## InP (F-43m), Ni on In's site at the P core of the 30° Shockley partial, Burgers vector 1/6⟨112⟩, line along ⟨110⟩, glide plane (111), core structure: glide set, with its core atoms paired along the line, one defect per 16.7 Å of line
HSE06 on r2SCAN geometries results
remark: the same calculation in r2SCAN missed its lab check in Si; includes the potential of a charged line, which depends on the cell
binding energy to the dislocation (positive if they attract, Fermi level 0.55 eV above the valence band): 0.47 eV
binding energy to the dislocation (positive if they attract, Fermi level 1.29 eV above the valence band): 0.47 eV

## SiC (F-43m), Sn on Si's site at the Si core of the Lomer edge dislocation, Burgers vector 1/2⟨110⟩, line along ⟨110⟩, glide plane (001), core structure: 5/7 ring, one defect per 12.3 Å of line
HSE06 on r2SCAN geometries results
remark: the same calculation in r2SCAN missed its lab check in Si; the crystal between the cell's cores is strongly sheared
binding energy to the dislocation (positive if they attract, charge 0): 1.43 eV

## GaAs (F-43m), Te on As's site at the As core of the perfect 60° dislocation, Burgers vector 1/2⟨110⟩, line along ⟨110⟩, glide plane (111), core structure: glide set, with a 5/7 ring and a single period, one defect per 16.0 Å of line
HSE06 on r2SCAN geometries results
remark: the same calculation in r2SCAN missed its lab check in Si; includes the potential of a charged line, which depends on the cell
binding energy to the dislocation (positive if they attract, Fermi level 0.17 eV above the valence band): 0.37 eV
binding energy to the dislocation (positive if they attract, Fermi level 1.08 eV above the valence band): 0.37 eV

## silicon (Si) (Fd3̄m, no. 227), Zn replacing Si at the 90° Lomer dislocation, Burgers vector 1/2⟨110⟩, line along ⟨110⟩, glide plane (001), core structure: 5/7 ring, one defect per 15.4 Å of line
DFT-r2SCAN results
remark: this method missed its lab check; may be much too strong, as the cell's other dislocations add to the shear; the crystal between the cell's cores is strongly sheared
binding energy to the dislocation (positive if they attract, Fermi level 0.21 eV above the valence band): 1.07 eV
binding energy to the dislocation (positive if they attract, Fermi level 0.54 eV above the valence band): 1.22 eV